Computed values

At the HSE06 hybrid DFT level, Ni₈OSe₁₅ (Cm) shows a calculated bandgap of 1.21 eV.